Calculated properties

## wurtzite AlN (P63mc), at 20 GPa
DFT (PBEsol) results
incompressibility: 276 GPa
experimental value: AlN (wurtzite, P63mc) at ambient pressure: bulk modulus = 210 GPa (derived from measured elastic constants)